Relaxed structures from a DFT study of the reaction GeH4(g) → GeH3* + H* (dissociative adsorption; GeH3 goes to the In rest atom and H to the In adatom) at an adatom and the nearest rest atom (bare In and bare In) on clean InN(0001)-2×2 with In adatoms

They can include metastable forms and reference structures, such as a clean host or a free molecule. Learned potentials proposed many of the starting structures, and made any amorphous part.

A slab (B3F9GeH13In51N48, net moment 1 μB), relaxed in r2SCAN+rVV10 with the first 45 atoms held:
125
Lattice="12.2549 0 0 -6.1275 10.6131 0 0 0 27.5" pbc="T T F"
F 3.507 1.156 6
F 9.5 2.459 6
F -0.753 3.46 6
F -2.62 4.693 6
F 3.373 5.997 6
F 5.375 6.998 6
F 3.507 8.231 6
F -2.754 9.535 6
F -0.753 10.536 6
B 4.085 0 6.457
B -2.042 3.538 6.457
B 4.085 7.075 6.457
H 10.213 0 6.987
H 1.021 1.769 6.987
H 7.149 1.769 6.987
H 4.085 3.538 6.987
H 1.021 5.307 6.987
H 7.149 5.307 6.987
H -2.043 7.075 6.987
H -5.106 8.844 6.987
H 1.021 8.844 6.987
N 4.085 0 7.997
N 10.213 0 7.997
N 1.021 1.769 7.997
N 7.149 1.769 7.997
N -2.042 3.538 7.997
N 4.085 3.538 7.997
N 1.021 5.307 7.997
N 7.149 5.307 7.997
N -2.043 7.075 7.997
N 4.085 7.075 7.997
N -5.106 8.844 7.997
N 1.021 8.844 7.997
In 2.042 0 8.685
In 8.17 0 8.685
In -1.021 1.769 8.685
In 5.106 1.769 8.685
In 2.042 3.538 8.685
In 8.17 3.538 8.685
In -1.021 5.307 8.685
In 5.106 5.307 8.685
In -4.085 7.075 8.685
In 2.042 7.075 8.685
In -1.021 8.844 8.685
In 5.106 8.844 8.685
N 2.034 0.002 10.845
N -1.012 1.763 10.839
N 5.107 1.777 10.846
N 2.04 3.535 10.828
N 8.161 3.543 10.849
N -1.016 5.314 10.84
N 2.028 7.079 10.848
N 8.163 7.074 10.842
N 5.114 8.856 10.846
N 2.042 10.605 10.84
N 5.119 5.295 10.85
N -1.01 8.843 10.852
In 4.081 0.003 11.534
In 10.218 0.009 11.549
In 7.148 1.768 11.538
In -2.037 3.536 11.523
In 4.077 3.537 11.55
In 1.021 5.302 11.548
In -2.039 7.075 11.537
In 4.085 7.076 11.507
In 1.021 1.77 11.559
In 7.151 5.304 11.579
In 1.022 8.842 11.582
In -5.105 8.852 11.558
N 4.075 0.011 13.708
N 10.222 0.018 13.705
N 1.019 1.775 13.71
N 7.151 1.763 13.694
N -2.028 3.532 13.681
N 4.062 3.534 13.705
N 1.02 5.289 13.696
N -2.04 7.075 13.689
N 4.086 7.071 13.67
N -5.107 8.86 13.724
N 7.156 5.301 13.769
N 1.024 8.836 13.771
In 2.034 0.027 14.427
In 8.193 0.023 14.393
In -1.009 1.784 14.441
In 5.113 1.782 14.39
In 2.025 3.532 14.446
In 8.208 3.499 14.39
In -1.022 5.304 14.411
In 5.071 5.301 14.378
In 2.061 7.025 14.391
In -4.061 7.104 14.388
In -1.058 8.845 14.393
In 5.086 8.841 14.377
N 5.123 1.789 16.531
N -1.035 5.327 16.512
N 5.068 8.837 16.518
N 2.034 0.027 16.606
N 8.203 0 16.586
N -1.004 1.795 16.591
N 2.011 3.534 16.592
N 8.192 3.479 16.583
N 5.082 5.279 16.571
N 2.079 7.02 16.582
N -4.071 7.104 16.586
N -1.055 8.847 16.591
In 7.165 5.285 16.929
In 1.029 8.807 16.943
In 4.085 0.029 17.238
In 7.123 8.865 17.213
In 4.015 3.538 17.342
In 10.246 0.061 17.351
In 7.179 1.726 17.392
In -2.029 3.544 17.41
In 1.005 5.29 17.416
In 4.097 7.02 17.403
In 1.005 1.795 17.451
In -2.046 7.077 17.479
H 4.31 0.363 19.081
In 5.274 2.128 19.445
In -1.011 5.287 19.412
In 4.944 8.864 19.391
Ge 1.067 1.669 20.064
H 1.732 0.372 20.562
H -0.333 1.687 20.693
H 1.851 2.817 20.714

A slab (B3F9GeH13In51N48), relaxed in r2SCAN+rVV10 with the first 45 atoms held:
125
Lattice="12.2549 0 0 -6.1275 10.6131 0 0 0 27.5" pbc="T T F"
F 3.507 1.156 6
F 9.5 2.459 6
F -0.753 3.46 6
F -2.62 4.693 6
F 3.373 5.997 6
F 5.375 6.998 6
F 3.507 8.231 6
F -2.754 9.535 6
F -0.753 10.536 6
B 4.085 0 6.457
B -2.042 3.538 6.457
B 4.085 7.075 6.457
H 10.213 0 6.987
H 1.021 1.769 6.987
H 7.149 1.769 6.987
H 4.085 3.538 6.987
H 1.021 5.307 6.987
H 7.149 5.307 6.987
H -2.043 7.075 6.987
H -5.106 8.844 6.987
H 1.021 8.844 6.987
N 4.085 0 7.997
N 10.213 0 7.997
N 1.021 1.769 7.997
N 7.149 1.769 7.997
N -2.042 3.538 7.997
N 4.085 3.538 7.997
N 1.021 5.307 7.997
N 7.149 5.307 7.997
N -2.043 7.075 7.997
N 4.085 7.075 7.997
N -5.106 8.844 7.997
N 1.021 8.844 7.997
In 2.042 0 8.685
In 8.17 0 8.685
In -1.021 1.769 8.685
In 5.106 1.769 8.685
In 2.042 3.538 8.685
In 8.17 3.538 8.685
In -1.021 5.307 8.685
In 5.106 5.307 8.685
In -4.085 7.075 8.685
In 2.042 7.075 8.685
In -1.021 8.844 8.685
In 5.106 8.844 8.685
N 2.03 0.007 10.845
N -1.008 1.762 10.845
N 5.111 1.778 10.84
N 2.039 3.532 10.834
N 8.158 3.545 10.846
N -1.016 5.315 10.84
N 5.118 5.299 10.846
N 2.029 7.082 10.846
N 8.166 7.071 10.835
N -1.009 8.838 10.846
N 5.111 8.854 10.84
N 2.04 10.608 10.835
In 4.084 0.002 11.52
In 10.215 0.002 11.547
In 7.149 1.77 11.544
In -2.041 3.537 11.52
In 4.084 3.538 11.547
In 1.021 5.306 11.547
In -2.042 7.076 11.544
In 4.085 7.076 11.518
In -5.106 8.847 11.547
In 1.021 1.769 11.584
In 7.149 5.307 11.584
In 1.022 8.845 11.584
N 4.082 0.003 13.677
N 10.214 0.002 13.695
N 7.15 1.768 13.693
N -2.039 3.537 13.677
N 4.08 3.536 13.696
N 1.022 5.302 13.695
N -2.045 7.076 13.693
N 4.085 7.076 13.675
N -5.106 8.847 13.695
N 1.022 1.772 13.758
N 7.15 5.31 13.762
N 1.023 8.847 13.762
In 8.19 0.03 14.414
In 5.105 1.766 14.405
In 11.206 1.773 14.412
In 8.192 3.511 14.401
In 2.056 3.562 14.424
In -1.024 5.305 14.405
In 5.071 5.309 14.401
In 2.061 7.046 14.401
In -4.07 7.108 14.414
In 5.104 8.841 14.406
In -1.056 8.85 14.4
In -4.069 10.591 14.412
N 5.11 1.769 16.506
N -1.024 5.31 16.506
N 5.104 8.842 16.507
N 8.193 0.033 16.597
N 11.201 1.773 16.59
N 8.195 3.51 16.582
N 2.06 3.569 16.604
N 5.07 5.307 16.582
N 2.061 7.043 16.583
N -4.069 7.113 16.596
N -1.058 8.852 16.581
N -4.066 10.587 16.589
In 1.022 1.77 17.019
In 7.149 5.308 16.966
In 1.022 8.845 16.966
In 4.085 0.004 17.428
In 10.222 0 17.42
In 7.152 1.777 17.41
In -2.04 3.54 17.429
In 4.092 3.537 17.417
In 1.015 5.313 17.418
In -2.038 7.083 17.409
In 4.082 7.07 17.424
In -5.112 8.854 17.419
H 1.024 1.735 19.275
In 5.115 1.761 19.375
In -1.035 5.313 19.375
In 5.094 8.823 19.374
Ge 1.027 1.766 20.823
H 0.308 3.036 21.246
H 0.296 0.521 21.295
H 2.48 1.77 21.266

A slab (B3F9GeH13In51N48), relaxed in r2SCAN+rVV10 with the first 45 atoms held:
125
Lattice="12.2549 0 0 -6.1275 10.6131 0 0 0 27.5" pbc="T T F"
F 3.507 1.156 6
F 9.5 2.459 6
F -0.753 3.46 6
F -2.62 4.693 6
F 3.373 5.997 6
F 5.375 6.998 6
F 3.507 8.231 6
F -2.754 9.535 6
F -0.753 10.536 6
B 4.085 0 6.457
B -2.042 3.538 6.457
B 4.085 7.075 6.457
H 10.213 0 6.987
H 1.021 1.769 6.987
H 7.149 1.769 6.987
H 4.085 3.538 6.987
H 1.021 5.307 6.987
H 7.149 5.307 6.987
H -2.043 7.075 6.987
H -5.106 8.844 6.987
H 1.021 8.844 6.987
N 4.085 0 7.997
N 10.213 0 7.997
N 1.021 1.769 7.997
N 7.149 1.769 7.997
N -2.042 3.538 7.997
N 4.085 3.538 7.997
N 1.021 5.307 7.997
N 7.149 5.307 7.997
N -2.043 7.075 7.997
N 4.085 7.075 7.997
N -5.106 8.844 7.997
N 1.021 8.844 7.997
In 2.042 0 8.685
In 8.17 0 8.685
In -1.021 1.769 8.685
In 5.106 1.769 8.685
In 2.042 3.538 8.685
In 8.17 3.538 8.685
In -1.021 5.307 8.685
In 5.106 5.307 8.685
In -4.085 7.075 8.685
In 2.042 7.075 8.685
In -1.021 8.844 8.685
In 5.106 8.844 8.685
N 2.03 0.007 10.845
N -1.009 1.762 10.845
N 5.111 1.778 10.84
N 2.04 3.533 10.834
N 8.158 3.545 10.847
N -1.016 5.315 10.841
N 5.119 5.299 10.847
N 2.03 7.082 10.847
N 8.167 7.07 10.836
N -1.008 8.837 10.847
N 5.111 8.853 10.84
N 2.039 10.607 10.836
In 4.085 0.001 11.519
In 10.214 0.002 11.545
In 7.148 1.77 11.545
In -2.042 3.538 11.519
In 4.085 3.538 11.546
In 1.021 5.307 11.546
In -2.042 7.076 11.545
In 4.085 7.076 11.518
In -5.106 8.846 11.546
In 1.022 1.769 11.581
In 7.149 5.307 11.584
In 1.022 8.844 11.584
N 4.084 0.002 13.677
N 10.212 0.001 13.695
N 7.149 1.768 13.695
N -2.04 3.537 13.677
N 4.081 3.537 13.695
N 1.022 5.303 13.695
N -2.044 7.075 13.694
N 4.086 7.077 13.676
N -5.105 8.845 13.695
N 1.023 1.772 13.755
N 7.15 5.31 13.763
N 1.023 8.847 13.763
In 8.188 0.03 14.415
In 5.104 1.766 14.405
In 11.206 1.772 14.406
In 8.191 3.51 14.402
In 2.056 3.562 14.42
In -1.023 5.304 14.404
In 5.071 5.309 14.402
In 2.062 7.046 14.402
In -4.068 7.106 14.415
In -1.056 8.849 14.402
In 5.104 8.841 14.404
In -4.068 10.591 14.406
N 5.106 1.77 16.508
N -1.023 5.306 16.507
N 5.106 8.844 16.506
N 8.19 0.034 16.599
N 11.2 1.771 16.583
N 8.192 3.508 16.584
N 2.059 3.569 16.598
N 5.069 5.309 16.584
N 2.063 7.044 16.585
N -4.065 7.109 16.599
N -1.058 8.848 16.584
N -4.065 10.586 16.582
In 1.021 1.769 17.009
In 7.149 5.307 16.969
In 1.021 8.844 16.969
In 4.083 0.001 17.424
In 10.221 0.003 17.412
In 7.149 1.776 17.42
In -2.039 3.536 17.421
In 4.089 3.539 17.411
In 1.017 5.312 17.415
In -2.036 7.079 17.419
In 4.083 7.073 17.43
In -5.109 8.854 17.409
H 1.022 1.745 19.161
In 5.107 1.764 19.374
In -1.035 5.306 19.372
In 5.097 8.825 19.37
Ge 1.018 1.746 20.709
H 1.762 0.497 21.145
H -0.439 1.731 21.137
H 1.728 3.018 21.14

A slab (B3F9GeH13In51N48), relaxed in r2SCAN+rVV10 with the first 45 atoms held:
125
Lattice="12.2549 0 0 -6.1275 10.6131 0 0 0 27.5" pbc="T T F"
F 3.507 1.156 6
F 9.5 2.459 6
F -0.753 3.46 6
F -2.62 4.693 6
F 3.373 5.997 6
F 5.375 6.998 6
F 3.507 8.231 6
F -2.754 9.535 6
F -0.753 10.536 6
B 4.085 0 6.457
B -2.042 3.538 6.457
B 4.085 7.075 6.457
H 10.213 0 6.987
H 1.021 1.769 6.987
H 7.149 1.769 6.987
H 4.085 3.538 6.987
H 1.021 5.307 6.987
H 7.149 5.307 6.987
H -2.043 7.075 6.987
H -5.106 8.844 6.987
H 1.021 8.844 6.987
N 4.085 0 7.997
N 10.213 0 7.997
N 1.021 1.769 7.997
N 7.149 1.769 7.997
N -2.042 3.538 7.997
N 4.085 3.538 7.997
N 1.021 5.307 7.997
N 7.149 5.307 7.997
N -2.043 7.075 7.997
N 4.085 7.075 7.997
N -5.106 8.844 7.997
N 1.021 8.844 7.997
In 2.042 0 8.685
In 8.17 0 8.685
In -1.021 1.769 8.685
In 5.106 1.769 8.685
In 2.042 3.538 8.685
In 8.17 3.538 8.685
In -1.021 5.307 8.685
In 5.106 5.307 8.685
In -4.085 7.075 8.685
In 2.042 7.075 8.685
In -1.021 8.844 8.685
In 5.106 8.844 8.685
N 2.028 0.009 10.843
N -1.006 1.762 10.844
N 5.116 1.777 10.849
N 2.037 3.53 10.833
N -1.016 5.318 10.838
N 5.117 5.301 10.845
N 2.032 7.079 10.846
N 8.168 7.073 10.835
N -1.011 8.836 10.845
N 5.112 8.851 10.838
N 2.036 10.611 10.847
N 8.155 3.541 10.859
In 10.221 0 11.537
In -2.034 3.539 11.511
In 4.081 3.542 11.538
In 1.021 5.304 11.542
In -2.041 7.075 11.547
In 4.086 7.077 11.52
In -5.106 8.849 11.543
In -2.047 10.61 11.511
In 1.022 1.768 11.588
In 7.147 1.77 11.573
In 7.145 5.314 11.576
In 1.018 8.836 11.576
N -2.021 3.545 13.672
N 4.071 3.544 13.689
N 1.02 5.298 13.689
N -2.04 7.077 13.697
N 4.089 7.074 13.679
N -5.108 8.85 13.69
N -2.056 10.607 13.671
N 4.104 10.607 13.689
N 1.02 1.77 13.765
N 7.147 1.768 13.766
N 7.143 5.328 13.762
N 1.016 8.825 13.762
In 5.047 1.766 14.383
In 11.202 1.773 14.418
In 2.048 3.564 14.427
In 8.218 3.56 14.355
In -1.013 5.313 14.42
In 5.066 5.306 14.411
In 2.067 7.027 14.398
In -4.065 7.124 14.408
In 5.114 8.834 14.42
In -1.063 8.852 14.412
In -4.076 10.586 14.42
In 2.087 10.592 14.364
N 5.061 1.768 16.549
N -1.019 5.308 16.523
N 5.107 8.842 16.522
N 11.186 1.77 16.594
N 2.075 3.561 16.604
N 8.212 3.552 16.586
N 5.068 5.291 16.598
N 2.067 7.015 16.582
N -4.064 7.133 16.589
N -1.058 8.862 16.598
N -4.049 10.587 16.6
N 2.08 10.599 16.591
In 7.127 1.77 16.864
In 1.019 1.766 16.979
In 7.144 5.35 16.959
In 1.018 8.794 16.955
In 1.019 5.283 17.441
In -2.045 7.079 17.422
In 4.082 7.074 17.425
In -5.109 8.867 17.442
In -2.011 3.543 17.482
In 4.088 3.554 17.494
In -2.037 10.598 17.501
In 4.114 10.611 17.479
H 0.671 1.709 19.286
In -1.014 5.38 19.412
In 5.11 8.785 19.409
In 4.566 1.776 19.783
Ge 0.987 1.743 20.79
H 2.526 1.773 20.955
H 0.444 0.473 21.421
H 0.403 3.014 21.376

A slab (B3F9GeH13In51N48, net moment 1 μB), relaxed in r2SCAN+rVV10 with the first 45 atoms held:
125
Lattice="12.2549 0 0 -6.1275 10.6131 0 0 0 27.5" pbc="T T F"
F 3.507 1.156 6
F 9.5 2.459 6
F -0.753 3.46 6
F -2.62 4.693 6
F 3.373 5.997 6
F 5.375 6.998 6
F 3.507 8.231 6
F -2.754 9.535 6
F -0.753 10.536 6
B 4.085 0 6.457
B -2.042 3.538 6.457
B 4.085 7.075 6.457
H 10.213 0 6.987
H 1.021 1.769 6.987
H 7.149 1.769 6.987
H 4.085 3.538 6.987
H 1.021 5.307 6.987
H 7.149 5.307 6.987
H -2.043 7.075 6.987
H -5.106 8.844 6.987
H 1.021 8.844 6.987
N 4.085 0 7.997
N 10.213 0 7.997
N 1.021 1.769 7.997
N 7.149 1.769 7.997
N -2.042 3.538 7.997
N 4.085 3.538 7.997
N 1.021 5.307 7.997
N 7.149 5.307 7.997
N -2.043 7.075 7.997
N 4.085 7.075 7.997
N -5.106 8.844 7.997
N 1.021 8.844 7.997
In 2.042 0 8.685
In 8.17 0 8.685
In -1.021 1.769 8.685
In 5.106 1.769 8.685
In 2.042 3.538 8.685
In 8.17 3.538 8.685
In -1.021 5.307 8.685
In 5.106 5.307 8.685
In -4.085 7.075 8.685
In 2.042 7.075 8.685
In -1.021 8.844 8.685
In 5.106 8.844 8.685
N 2.029 0.008 10.846
N -1.007 1.762 10.846
N 5.112 1.777 10.846
N 2.039 3.531 10.836
N -1.016 5.314 10.839
N 5.119 5.299 10.848
N 2.03 7.08 10.847
N 8.167 7.073 10.835
N -1.008 8.837 10.847
N 5.111 8.855 10.839
N 2.039 10.609 10.84
N 8.158 3.542 10.851
In 10.216 0.002 11.545
In -2.038 3.537 11.518
In 4.083 3.54 11.543
In 1.02 5.305 11.545
In -2.041 7.074 11.541
In 4.085 7.079 11.515
In -5.108 8.848 11.544
In -2.046 10.611 11.515
In 1.021 1.769 11.586
In 7.148 1.769 11.553
In 7.151 5.309 11.578
In 1.023 8.842 11.58
N 10.216 0.001 13.698
N 7.146 1.767 13.72
N -2.036 3.538 13.679
N 4.078 3.54 13.7
N 1.019 5.299 13.695
N -2.042 7.071 13.69
N 4.087 7.08 13.673
N -5.11 8.849 13.694
N -2.049 10.609 13.678
N 1.021 1.77 13.767
N 7.155 5.316 13.761
N 1.026 8.838 13.764
In 8.196 0.013 14.399
In 5.086 1.763 14.381
In 11.202 1.772 14.419
In 8.2 3.526 14.387
In 2.05 3.563 14.42
In -1.022 5.305 14.414
In 5.077 5.317 14.387
In 2.067 7.035 14.4
In -4.064 7.117 14.406
In -1.053 8.842 14.391
In 5.105 8.842 14.415
In -4.074 10.587 14.413
N 5.074 1.762 16.524
N -1.022 5.299 16.517
N 5.1 8.849 16.518
N 8.188 0.016 16.602
N 11.196 1.769 16.598
N 8.195 3.524 16.592
N 2.068 3.563 16.605
N 5.085 5.323 16.574
N 2.067 7.021 16.584
N -4.061 7.13 16.585
N -1.048 8.831 16.574
N -4.062 10.581 16.597
In 1.018 1.763 17.007
In 7.162 5.336 16.961
In 1.027 8.812 16.961
In 7.127 1.775 17.215
In 4.1 3.577 17.372
In 1.013 5.297 17.445
In -2.043 7.066 17.424
In 4.084 7.084 17.424
In 7.138 8.851 17.446
In -2.042 10.563 17.408
In 10.225 0 17.46
In -2.025 3.537 17.458
H 0.982 1.811 19.291
In 4.981 1.763 19.4
In -1.026 5.344 19.407
In 5.1 8.819 19.41
Ge 1.081 1.78 20.833
H 2.566 1.767 21.177
H 0.395 0.512 21.308
H 0.407 3.035 21.358
